Simulation summary

PET-OMAD-S (machine-learned potential) predicts that SrMgAg5 in I-4m2 has a V/N of 19.9 Å^3/atom.